First-principles data

CoFe2Pd (space group Cmmm, no. 65), +1.5% (001) biaxial strain, out-of-plane dimension fixed | GGA-PBEsol | density of electronic states g(E) within roughly 0.2 eV on either side of the Fermi level: 0.742 states/eV per atom | degree of spin polarisation around E_F: -59.41 % | largest on-site spin moment: 2.840 μB | strain-induced change in total energy: 7.126 meV atom⁻¹ | mean in-plane normal stress in the tension-positive convention: 6.343 GPa
MnFe2Al4 (space group R-3m) | PET-OMat-S (machine-learned potential) | mean atomic volume: 13.6 Å^3/atom
KSmSe2 (space group R-3m), +2% uniaxial strain along [11-20] | PET-OMat-S (machine-learned potential) | mean atomic volume: 31.1 Å^3/atom
HgSe6Sn5 (space group C2/m, no. 12) | MACE-MPA-0 (machine-learned potential) (remark: without LO-TO splitting) | highest optical phonon frequency at Γ: 133 cm-1